Calculated properties

1. Sr4NbSb3O14 (No. 8), biaxially strained by -2% in the (001) plane: PBEsol unit-cell parameter a 26.90 Å, b 3.876 Å, lattice constant c 5.760 Å, density ρ 5.710 g/cm^3, average nearest-neighbor distance 2.031 Å, shortest O nearest-neighbour distance 1.882 Å